According to r2SCAN+D3(BJ), TiP2O6F2 (space group P-3m1) (+0.75% equibiaxial strain in (0001)) has a calculated band gap of 2.74 eV.

According to HSE06+D3, BiNO2F6 (space group Cmmm) (3 GPa) has a calculated band gap of 5.17 eV.